[SevenNet-l3i5 (machine-learned potential)] ordered Sn0.5GeSi1.5N4 (C2, monoclinic), biaxial ε_∥ = +1%, (001) plane: volume per atom = 11 Å3/atom